| Crystal | System | Theory | Remark | Initial-state chemical shift of the O 1s binding energy from its mean in the defect-free film [eV] | Initial-state chemical shift of the O 1s XPS binding energy from the same atom's defect-free value [eV] |
|---|---|---|---|---|---|
| a-InGaZnO (In:Ga:Zn = 2:2:1) | O atom (bonded to 2 In and 1 Ga; 3.93 Å from the defect) at interstitial H (charge +1; as a hydroxyl; nearest metals Ga at 2.3 Å, Ga at 2.4 Å, Ga at 2.6 Å, Zn at 2.7 Å and In at 2.7 Å) | DFT-r2SCAN | not checked against measurements; a learned potential made the glass; without the cell's charged background, about 0.2 eV higher per unit of positive charge; with the core hole its sign may differ | -0.18 | 0.06 |